{"compound": "LaPdAu11", "space_group": "C2/m", "method": "r2SCAN meta-GGA", "bulk modulus [GPa]": 130}
{"compound": "Mn3MoW2B4", "space_group": "Amm2", "method": "r2SCAN meta-GGA", "states at Fermi level with spin-orbit coupling [per eV per atom]": 0.31}
{"compound": "Fe5Zr2B4", "space_group": "Fmmm", "method": "r2SCAN meta-GGA", "states at the Fermi level [per eV per atom]": 0.44}
{"compound": "CoIr2Te6", "space_group": "C2/m", "method": "r2SCAN meta-GGA", "formation energy [eV per atom]": -0.3}
{"compound": "HfCaLi2Se4", "space_group": "P2/m", "method": "r2SCAN meta-GGA", "electron mass (along b) [m_e]": 0.23, "electron mass (along [101]) [m_e]": 0.80, "electron mass (at 3° from [10−1]) [m_e]": 7.1}
{"compound": "Hf3TeBr7", "space_group": "Cm", "method": "r²SCAN+rVV10", "mean electron effective mass [electron masses]": 2.70}
{"compound": "Rh3Pr2Ge5", "space_group": "Ibam", "method": "r2SCAN meta-GGA", "mean Bader charge (Pr) [e]": 1.58, "mean Bader charge (Rh) [e]": -0.81, "mean Bader charge (Ge) [e]": -0.14}
{"compound": "In4Ag2RhBa", "space_group": "R-3m", "method": "r2SCAN meta-GGA", "plasma frequency [eV]": 4.71, "rms Fermi velocity [×10⁵ m/s]": 7.75, "resistivity times mean free path [×10⁻¹⁶ Ω m²]": 17.6, "lowest plasma frequency [eV]": 1.68, "highest plasma frequency [eV]": 5.64, "resistivity times mean free path along best axis [×10⁻¹⁶ Ω m²]": 12.4}